First-principles data

| compound | symmetry | functional | remark | CaY2O4–MgY2O4 mixing energy (Cmcm endmembers as reference) [meV/atom] |
|---|---|---|---|---|
| Ca1 Mg1 O8 Y4 | Amm2 | DFT (PBEsol) | doubtful: the cell and its end members may not have kept one structure | 2.548 |